Calculated properties

formula	symmetry	theory	remark	result
Y₂IrZn	Amm2, No. 38	r2SCAN	-	zinc electric field gradient (Vzz) 5.70 ×10²¹ V/m²; asymmetry parameter η of the Zn EFG tensor 0.63; magnitude of CQ(Zn) 16.8 MHz; frequency of the uppermost Zn NQR line 4.73 MHz
ordered Sr₁.₅Ca₀.₅Zn	P4mm, No. 99	r2SCAN	-	per-atom electron population of the occupied Zn(3d) states 10; mean energy of the filled zinc 3d states measured from the Fermi level -7.10 eV
CdAl₂B₂₈	P1, No. 1	r2SCAN	-	effective mass of holes at an angle of 19° to [11̄0] 0.70 m_e; mh at 19° to the (001) plane normal 1.2 m_e; effective mass of holes at an angle of 4° to [110] 2.8 m_e
BaCu2O2	I41/amd	r²SCAN+SOC	-	spin splitting of the valence band 0.00 meV; linear-in-k valence-band spin-splitting parameter 0.00 eV Å; conduction-band spin splitting 0.00 meV; conduction-band spin-splitting coefficient α 0.00 eV Å
Sr₂P₇Cl	C2/c, No. 15	r²SCAN+rVV10	-	calculated Eg 2.15 eV
Sr₂Pt₄Al₃Ge	P4̄m2, No. 115	r2SCAN	-	strontium electric field gradient (Vzz) 1.71 ×10²¹ V/m²; asymmetry parameter η of the Sr EFG tensor 0.61; magnitude of CQ(Sr) 12.6 MHz; frequency of the uppermost Sr NQR line 2.03 MHz; germanium electric field gradient (Vzz) -2.46 ×10²¹ V/m²; asymmetry parameter η of the Ge EFG tensor 0.00
K₂TlVSe₄	I4̄2m, No. 121	HSE06	-	calculated Eg 2.12 eV
Ag8As	I4/mmm	r2SCAN	-	atomic volume 17.5 Å3/atom
SrCuZnGa₂	I4̄m2, No. 119	r2SCAN	-	modulus of rigidity 29.5 GPa; Young's modulus E 76.8 GPa; Poisson's ratio σ 0.30; crystallographic density Dx 6.05 g/cm^3; bulk modulus B 64.6 GPa; Ranganathan–Ostoja-Starzewski anisotropy index 0.45
CaRhBi₂	P4/nmm, No. 129	r²SCAN+rVV10	-	400–700 nm absorption cross section per volume of a sphere in water in the small-particle limit 24 μm²/μm³; 700–1350 nm absorption cross section per volume of a sphere in water in the small-particle limit 4.7 μm²/μm³
ScTe₄	P4/mcc, No. 124	r²SCAN+rVV10	metallic, and in good metals electrons carry most of the heat	κe at 300 K (Wiedemann–Franz, r2SCAN) 8.7 W/mK; Pugh's ductility index (B/G) 1.43; longitudinal speed of sound 3.13 km/s; shear sound velocity 1.88 km/s; average sound velocity 2.08 km/s; TD 197 K; minimum phonon thermal conductivity 0.39 W/mK
VRhPt	Amm2, No. 38	r2SCAN	-	atomic volume 14.0 Å3/atom